Computed values

- NpBi$_3$K$_3$S$_8$ (space group No. 166): HSE calculated minimum direct energy gap 2.48 eV
- Ni$_3$TeO$_8$ (space group No. 3): HSE calculated minimum direct energy gap 0.77 eV